First-principles data

HfTa2AlC4 (P1), ordered P1 structure with 50% unlike-atom pairs | r²SCAN | volume per atom 11 Å^3/atom
CsCl-type scandium monoarsenide (Pm-3m) | RPA@r²SCAN | formation energy per atom -0.9 eV atom⁻¹; vs observed: ScAs (NaCl type, Fm-3m): formation enthalpy -272.7 kJ/mol (298 K)
BaSrY2O5 (P-1), P-1 order with 100% unlike pairs | LDA (remark: doubtful: it includes the strain energy of another functional's geometry) | ΔE vs. Cm order -3.768 meV atom⁻¹
CaGeSe2 (Fd-3m) | vdW-DF3-opt2 | average electron effective mass 0.26 m_e